DFT results

r²SCAN gives V2H (P42/mnm) a shear modulus G of 63 GPa and a Young's modulus E of 172 GPa.
r²SCAN gives Re4CaB4 (P42/n, no. 86) a shear modulus G of 128 GPa and a Young's modulus E of 329 GPa.
r²SCAN+rVV10 gives Al2MgSiP4 (I-42m, no. 121) a shear modulus G of 44 GPa and a Young's modulus E of 114 GPa.
r²SCAN gives Ir2BaB2 (Fddd, no. 70) a shear modulus G of 72 GPa and a Young's modulus E of 188 GPa.
r²SCAN+U gives CuHg3O4 (C2/c) a shear modulus G of 18 GPa and a Young's modulus E of 48 GPa.
r²SCAN+U gives Sn4Cu3SrO12 (Im-3, no. 204) a shear modulus G of 99 GPa and a Young's modulus E of 254 GPa.
r²SCAN gives InZrY (P63/mmc, no. 194) a shear modulus G of 48 GPa and a Young's modulus E of 118 GPa.
r²SCAN+rVV10 gives AlKTe2 (I4/mcm, no. 140) a shear modulus G of 16 GPa and a Young's modulus E of 39 GPa.